Crystal  System  Functional  Remark  8 eV total electron ionisation (EI) cross-section [Å²]  10 eV total electron ionisation (EI) cross-section [Å²]  12 eV total electron ionisation (EI) cross-section [Å²]  15 eV total electron ionisation (EI) cross-section [Å²]  20 eV total electron ionisation (EI) cross-section [Å²]  30 eV total electron ionisation (EI) cross-section [Å²]
gaseous GaEtCl  name: chloro(ethyl)gallium  binary-encounter-Bethe (BEB) theory on G0W0 levels//ωB97X-D3(BJ)  not checked against measurements  0.00206  0.249  0.755  2.36  5.42  9.40
gaseous IrCp(CO)(PH3)  name: carbonyl(cyclopentadienyl)(phosphine)iridium  binary-encounter-Bethe (BEB) theory on G0W0 levels//ωB97X-D3(BJ)  not checked against measurements  0.365  1.63  3.41  6.48  12.4  20.7
gaseous SnMe2(SiH3)  name: dimethyl(silyl)tin  binary-encounter-Bethe (BEB) theory on G0W0 levels//ωB97X-D3(BJ)  not checked against measurements  0.107  0.593  1.61  3.79  7.93  13.0
gaseous Cu(acac)(NCMe)  name: (acetonitrile)(acetylacetonato)copper  binary-encounter-Bethe (BEB) theory on G0W0 levels//ωB97X-D3(BJ)  not checked against measurements  0.159  0.991  2.08  4.48  9.92  18.2
gaseous NbOBr  name: bromooxoniobium  binary-encounter-Bethe (BEB) theory on G0W0 levels//ωB97X-D3(BJ)  not checked against measurements  0.00464  0.413  1.25  3.25  5.98  9.13
gaseous Te(NMe2)  name: (dimethylamido)tellurium  binary-encounter-Bethe (BEB) theory on G0W0 levels//ωB97X-D3(BJ)  not checked against measurements  0.0918  1.21  2.40  4.18  7.28  11.4
gaseous ZnH(NEt2)  name: (diethylamido)hydridozinc  binary-encounter-Bethe (BEB) theory on G0W0 levels//ωB97X-D3(BJ)  not checked against measurements  0.0328  0.415  0.920  2.65  6.27  11.7